Crystal	System	Functional	Remark	Monolayer 2D elastic constant C11 [N/m]	Monolayer 2D elastic constant C12 [N/m]
parallel-aligned MoSe2 bilayer undergoing in-plane interlayer translation from AbA BcB to AbA CaC registry	out-of-plane pressure of 4 GPa, stacking labeled bottom to top, anions in uppercase	DFT-LDA	not checked against measurements	124.4	26.0